product complex of the gas-phase ligand exchange Mo((CH3)3CN)2(N(CH3)2)2 + SiH2Cl2 → MoH((CH3)3CN)2(N(CH3)2) + SiHCl2N(CH3)2, singlet state
functional: ωB97X-D3(BJ)
S − S(separated reactants) at 298 K and 1 bar: -232.4 J/(mol K)
r(N–Si) for the extra bond linking the two reactants: 1.95 Å
Mayer bond order of the extra nitrogen–silicon bond connecting the two reactant fragments: 0.67
Hirshfeld fragment charge (first reactant): 0.25 e

product complex (PC) for the ligand exchange TiF4(g) + GeH4(g) → TiHF3(g) + GeH3F(g), singlet state
functional: ωB97X-D3(BJ)
S − S(separated reactants) at 298 K and 1 bar: -108.2 J/(mol K)
Hirshfeld fragment charge (first reactant): -0.23 e

gas-phase ligand-exchange intermediate (reactants Co(CH2CHCH2)(CO)3 + BCl3, products CoCl(CO)3 + BCl2CH2CHCH2), total spin 0, having both the existing and the new bonds
functional: ωB97X-D3(BJ)
S − S(separated reactants) at 298 K and 1 bar: -175.6 J/(mol K)
Hirshfeld fragment charge (first reactant): 0.29 e

pre-reactive complex for gas-phase ligand exchange between MoO(CH3)Cl3 and Al(CH3)3 to form MoO(CH3)2Cl2 and Al(CH3)2Cl, singlet state
functional: ωB97X-D3(BJ)
S − S(separated reactants) at 298 K and 1 bar: -168.0 J/(mol K)
Hirshfeld fragment charge (first reactant): 0.25 e

pre-reactive complex of the abstraction Zn(C2H5)2 + CH3 → Zn(C2H4)(C2H5) + CH4 in the gas phase, spin doublet
functional: ωB97X-D3(BJ)
S − S(separated reactants) at 298 K and 1 bar: -127.2 J/(mol K)
r(Zn–C) for the extra bond linking the two reactants: 2.56 Å
Mayer bond order of the extra zinc–carbon bond connecting the two reactant fragments: 0.25
Hirshfeld fragment charge (first reactant): -0.07 e
net spin population on the first reactant fragment: 0.17

reactant complex of the gas-phase protolysis Sc(Me-amd)3 + CH3OH → Sc(Me-amd)2(CH3O) + HMe-amd, singlet; HMe-amd: N,N'-dimethylacetamidine, Me-amd: N,N'-dimethylacetamidinate
functional: ωB97X-D3(BJ)
S − S(separated reactants) at 298 K and 1 bar: -178.2 J/(mol K)
Hirshfeld fragment charge (first reactant): -0.09 e

reactant complex of the gas-phase reaction MoCp2 + Si(OOH)(OSiH3)3 → MoH(OOSi(OSiH3)3)Cp2, triplet; second reactant: a molecular model of a hydroperoxide; surface modeled: silica
functional: ωB97X-D3(BJ)
S − S(separated reactants) at 298 K and 1 bar: -184.7 J/(mol K)
Hirshfeld fragment charge (first reactant): 0.09 e
net spin population on the first reactant fragment: 1.96

gas-phase Ir(acac)(CO)···H2S adduct preceding oxidative addition to IrH(acac)(SH)(CO), singlet; acac: acetylacetonate
functional: ωB97X-D3(BJ)
S − S(separated reactants) at 298 K and 1 bar: -149.8 J/(mol K)
Hirshfeld fragment charge (first reactant): -0.24 e

pre-reactive complex of the abstraction HfF4 + SiCl3 → HfF3 + SiCl3F in the gas phase, spin doublet
functional: ωB97X-D3(BJ)
S − S(separated reactants) at 298 K and 1 bar: -140.5 J/(mol K)
r(Hf–Cl) for the extra bond linking the two reactants: 2.87 Å
Mayer bond order of the extra hafnium–chlorine bond connecting the two reactant fragments: 0.22
Hirshfeld fragment charge (first reactant): -0.19 e
net spin population on the first reactant fragment: 0.03

intermediate of the gas-phase ligand exchange Cu(dmap)2 + SiH2I2 → Cu(dmap)I + SiH2IOCH(CH2N(CH3)2)(CH3), doublet, with both the old and the new bonds; dmap: 1-dimethylamino-2-propoxide
functional: ωB97X-D3(BJ)
S − S(separated reactants) at 298 K and 1 bar: -192.4 J/(mol K)
Hirshfeld fragment charge (first reactant): 0.32 e
net spin population on the first reactant fragment: 0.99

pre-reactive complex for gas-phase ligand exchange between ScH2Cl and AlH3 to form ScH3 and AlH2Cl, singlet state
functional: ωB97X-D3(BJ)
S − S(separated reactants) at 298 K and 1 bar: -138.7 J/(mol K)
r(Sc–Al) for the extra bond linking the two reactants: 2.84 Å
Mayer bond order of the extra scandium–aluminum bond connecting the two reactant fragments: 0.37
r(H–Al) for the extra bond linking the two reactants: 1.71 Å
Mayer bond order of the extra hydrogen–aluminum bond connecting the two reactant fragments: 0.50
Hirshfeld fragment charge (first reactant): 0.05 e

reactant complex of the gas-phase protolysis Al(CH3CH(CH3)O)(CH3)2 + CH3SH → Al(CH3CH(CH3)O)(CH3S)(CH3) + CH4, singlet state
functional: ωB97X-D3(BJ)
S − S(separated reactants) at 298 K and 1 bar: -176.5 J/(mol K)
Hirshfeld fragment charge (first reactant): -0.28 e